Calculated properties

Sc4IrPt2Zn [R-3m], neutral Pt-on-Ir antisite, 32-atom cell | DFT (PBEsol) | density of states within about 0.4 eV of the Fermi level: 0.615 states/eV per atom
orthorhombic palladium monosilicide, substitutional manganese on the palladium site (Mn_Pd), substitution level 1/16 | DFT (PBEsol) | density of states within about 0.4 eV of the Fermi level: 0.276 states/eV per atom
ζ′-Au5Sn, substitutional palladium on the tin site (Pd_Sn), substitution level 1/4 | DFT (PBEsol) (remark: doubtful) | density of states within about 0.4 eV of the Fermi level: 0.361 states/eV per atom
TiNiSi4 [C2/m], neutral Ni-on-Si antisite (next to 3 Si and 4 Ti), 36-atom cell | HSEsol | density of states within about 0.4 eV of the Fermi level: 0.286 states/eV per atom
Mg6ZnGa [Amm2] | optB86b-vdW | density of states within about 0.4 eV of the Fermi level: 0.384 states/eV per atom
palladium diselenide [Pa-3], substitutional antimony on the palladium site (Sb_Pd), substitution level 1/8 | r²SCAN+SOC | density of states within about 0.4 eV of the Fermi level: 0.535 states/eV per atom
Sc6SbAs3S2 [P-1], neutral interstitial nitrogen (N_i), 36-atom supercell | r²SCAN+SOC | density of states within about 0.4 eV of the Fermi level: 0.303 states/eV per atom
MoAl5 [P6322], Bi substituting for Mo, 1 in 8 | mBEEF | density of states within about 0.4 eV of the Fermi level: 0.304 states/eV per atom
Hf3Zn3N [Fd-3m], B substituting for N, 1 in 4 | r²SCAN+SOC | density of states within about 0.4 eV of the Fermi level: 0.520 states/eV per atom
Ca3Mg7Ag4 [C2/m] | r²SCAN+rVV10 | density of states within about 0.4 eV of the Fermi level: 0.495 states/eV per atom
CuAu-type NiPt, substitutional molybdenum on the nickel site (Mo_Ni), substitution level 1/16 | DFT (PBEsol) | density of states within about 0.4 eV of the Fermi level: 1.436 states/eV per atom | spin polarisation near the Fermi level: -30.85 % | net spin moment of the cell: 12.73 μB | largest spin moment on one atom: 0.682 μB
CaAuCu4 [F-43m], neutral interstitial nitrogen (N_i), 24-atom supercell | OFR2 | density of states within about 0.4 eV of the Fermi level: 0.347 states/eV per atom
Ba2Ag6As5 [I4/mmm] | DFT (r2SCAN) | density of states within about 0.4 eV of the Fermi level: 0.212 states/eV per atom
CuO [P42/mmc], Sn substituting for Cu, 1 in 16 | DFT (r2SCAN) | density of states within about 0.4 eV of the Fermi level: 0.569 states/eV per atom
Zr5Pb3P [P63/mcm], neutral zirconium vacancy (V_Zr) (17-fold site), 36-atom supercell | hybrid DFT (HSE06) | density of states within about 0.4 eV of the Fermi level: 0.466 states/eV per atom
NbRuNiAl [I-4m2], neutral aluminum vacancy (V_Al), 32-atom supercell | hybrid DFT (HSE06) | density of states within about 0.4 eV of the Fermi level: 0.361 states/eV per atom
ZrNi2Sb [P63/mmc] | SOGGA | density of states within about 0.4 eV of the Fermi level: 0.611 states/eV per atom
B2 ruthenium aluminide [Pm-3m], substitutional lutetium on the ruthenium site (Lu_Ru), substitution level 1/16 | DFT (r2SCAN) | density of states within about 0.4 eV of the Fermi level: 0.709 states/eV per atom
Ca2Cu3InGa4 [P-4m2] | DFT (r2SCAN) | density of states within about 0.4 eV of the Fermi level: 0.364 states/eV per atom
Zr4AuN3 [P63/mmc], substitutional sulfur on the nitrogen site (S_N) (site 2 of 2), substitution level 1/18 | hybrid DFT (HSE06) | density of states within about 0.4 eV of the Fermi level: 0.320 states/eV per atom
SrPdNiSb2 [P4/nmm] | rMS-RPBEl | density of states within about 0.4 eV of the Fermi level: 0.535 states/eV per atom
MgRu2Al3 [P4/mmm], substitutional calcium on the magnesium site (Ca_Mg), substitution level 1/9 | r²SCAN+rVV10 (remark: doubtful) | density of states within about 0.4 eV of the Fermi level: 0.244 states/eV per atom
PtSbTe [P213], substitutional bismuth on the platinum site (Bi_Pt), substitution level 1/8 | HSEsol | density of states within about 0.4 eV of the Fermi level: 0.365 states/eV per atom
L12 lanthanum tristannide [Pm-3m] | DFT-LDA | density of states within about 0.4 eV of the Fermi level: 0.506 states/eV per atom
LaCu2GaGe [I4mm] | HSE12s | density of states within about 0.4 eV of the Fermi level: 0.312 states/eV per atom
MgScPd6 [P4/mmm] | hybrid DFT (HSE06) | density of states within about 0.4 eV of the Fermi level: 0.584 states/eV per atom
Ti4PdS8 [C2/m], neutral palladium self-interstitial (Pd_i), 26-atom supercell | GFN1-xTB (tight binding) | density of states within about 0.4 eV of the Fermi level: 1.862 states/eV per atom
CrZn3Ir5 [Imm2] | DFT (PBEsol) | density of states within about 0.4 eV of the Fermi level: 0.733 states/eV per atom | spin polarisation near the Fermi level: 15.62 % | largest spin moment on one atom: 1.202 μB | energy of mixing from CrIr8 and CrZn8 in the I4/mmm structure: -22.45 meV/atom
Cs2TcCl4I2 [I4/mmm], neutral cesium vacancy (V_Cs), 36-atom supercell | MS1 | density of states within about 0.4 eV of the Fermi level: 0.893 states/eV per atom
Sn2Si4CGe5 [R3] | SG4 | density of states within about 0.4 eV of the Fermi level: 0.158 states/eV per atom
CrAg7 [Fm-3m], neutral silver vacancy (V_Ag) (next to 10 Ag and 2 Cr), 32-atom supercell | hybrid DFT (HSE06) | density of states within about 0.4 eV of the Fermi level: 0.250 states/eV per atom | spin polarisation near the Fermi level: -6.68 % | net spin moment of the cell: 18.89 μB | largest spin moment on one atom: 4.313 μB
Ca3MgLa2Pt4 [C222] | DFT (r2SCAN) | density of states within about 0.4 eV of the Fermi level: 0.564 states/eV per atom | energy of mixing from Mg2LaPt2 and Ca2LaPt2 in the I4/mmm structure: 7.914 meV/atom